Formula	Space group	Method	Directionally averaged hole effective mass (harmonic mean) [m_e]
Ba6GeO8	Fm-3m	DFT-r2SCAN	1.151